Ni5Si in No. 189 | GGA-PBEsol | mean atomic volume 10.3 Å³/atom
TaNb6 in No. 139, (100) surface, film thickness 6.5 Å | r²SCAN (remark: doubtful: the cells may differ in a second way, such as a distortion that only some of them made, so their differences needn't come from the stated change) | nearest-neighbor distance averaged over all atoms 2.697 Å | vertical distance between the film's topmost and bottommost nuclei 5.423 Å | smallest interatomic separation 2.490 Å
ordered Mg0.5Cd0.25Hg0.25Te in No. 156, (11-20) surface, film thickness 6.9 Å | r²SCAN | γ_surf 0.28 J/m²
SrCO3 in Ama2, (110) surface, 5.4 Å film | LDA | theoretical minimum direct band gap 3.936 eV